Computed values

DFT (PBEsol) predicts that Li substituting for Ag (site 2 of 4) in Ag5Al3 (I4mm) (5% Li) has a DOS near EF (about ±0.4 eV) of 0.242 states/eV per atom. hybrid DFT (HSE06) predicts that a neutral Nb vacancy (site 1 of 3) in TaNb2C3 (C2/m) (36-atom cell) has a DOS near EF (about ±0.4 eV) of 0.247 states/eV per atom. hybrid DFT (HSE06) predicts that Pt_{Cu} in Ca2CuO3 (dicalcium cuprate) (Immm, orthorhombic) (20% Pt) (remark: doubtful: the average over energy may be far from the value at the Fermi level itself, and can even change the other way) has a DOS near EF (about ±0.4 eV) of 0.048 states/eV per atom. TM gives HfZr2S2Te3Se (Cm, monoclinic) a DOS near EF (about ±0.4 eV) of 0.216 states/eV per atom. rMS-RPBEl gives In_{Al} in LaPd2Al3 (P6/mmm, hexagonal) (16.7% In) a DOS near EF (about ±0.4 eV) of 0.469 states/eV per atom. hybrid DFT (HSE06) predicts that Heusler FeCo2Ge (Fm-3m, cubic) has a DOS near EF (about ±0.4 eV) of 0.117 states/eV per atom, a spin polarisation of the electronic states near the Fermi level of 95.57 % and a maximum spin magnetic moment on a single atom of 3.295 μ_B. DFT (PBEsol) gives N substituting for O in Sr2ScRuO6 (R-3) (1 in 18) (remark: not the ground state; doubtful: the moment doesn't fit the electron count, so bands are partly filled on this k-mesh) a DOS near EF (about ±0.4 eV) of 0.284 states/eV per atom, a spin polarisation of the electronic states near the Fermi level of 1.08 %, a total magnetization of the cell of 4.981 μ_B and a maximum spin magnetic moment on a single atom of 1.536 μ_B. DFT (r2SCAN) gives W_{Ta} in Ta4AlSi (I422, tetragonal) (1 in 16) a DOS near EF (about ±0.4 eV) of 0.576 states/eV per atom. BEEF-vdW predicts that Ta_{Nb}⁰ in Ti2Ta4Nb (P-1, triclinic) (35-atom cell) has a DOS near EF (about ±0.4 eV) of 1.433 states/eV per atom. HSE12 predicts that ZnNi2Se4 (I41/amd, tetragonal) has a DOS near EF (about ±0.4 eV) of 0.444 states/eV per atom. MS-B86bl predicts that LaSc5Rh4 (P4/mmm, tetragonal) has a DOS near EF (about ±0.4 eV) of 0.616 states/eV per atom. DFT (PBEsol) gives a neutral Cu vacancy (site 5 of 5) in Cu14ZnIn (P4/mmm) (32-atom cell) a DOS near EF (about ±0.4 eV) of 0.304 states/eV per atom.